Simulation summary

Ti3Ni2In3 (P-62m) | PBEsol | mean atomic volume: 16.4 A^3/atom